Simulation summary

Crystal & Space group & Case & Method & Result \\
\hline
CuF2 & P42/mnm & (100) surface & DFT (r2SCAN) & surface formation energy 0.3 J/m2 \\
CoNiGa2 & Fm-3m & - & r²SCAN+rVV10 & max. atomic moment 1.16 μ_B; saturation magnetisation μ_0M_s 0.34 T; absolute value of the spin polarization at E_F 24 %; lowest energy among non-FM spin configurations, referenced to FM 38 meV per magnetic atom \\
TlGaTeS & Fmmm & temperature: 900, bands: hse06, doping: 19 & Boltzmann transport in two models of scattering (r²SCAN's bands fitted to HSE06's, with spin-orbit coupling) & two-signed Seebeck coefficient at 900 K 10 μV K⁻¹ \\
Th3P4-type Th3As4 & - & carriers: electrons & PBEsol, with the gap widened to HSE06's & optical dielectric constant ε_∞ with the gap opened to match HSE06 22.9; static permittivity ε_s (HSE06-corrected band gap) 35.8 \\
Ba3SrGa3Al3O12Te & R3 & temperature: 300 & Boltzmann equation in PET-MAD, on a structure that the potential relaxed and DFT didn't & mean lattice thermal conductivity κ_L at room temperature (BTE, machine learning potential) 1.33 W m-1 K-1; phonon thermal conductivity in the direction of highest conductivity at room temperature from Boltzmann transport calculations with an ML potential 1.59 W m-1 K-1; smallest eigenvalue of κ_lat (ML potential, phonon BTE, T = 300 K) 1.20 W m-1 K-1; κ_L,max/κ_L,min at room temperature (MLIP, BTE) 1.33; orientation-averaged phonon thermal conductivity at room temperature excluding phonon-isotope scattering (BTE with MLIP force constants) 1.33 W m-1 K-1; mean frequency-normalised phonon linewidth at room temperature from MLIP-based Boltzmann transport 3.26 % \\
CaAg5 & F-43m & - & DFT-PBEsol & bulk elastic modulus 85 GPa \\
LaSbSiO6 & P-6c2 & - & hybrid DFT (HSE06) & enthalpy of formation -2.6 eV atom⁻¹ \\
RbNbS2 & P63/mmc & - & r²SCAN+rVV10 & bulk elastic modulus 80 GPa \\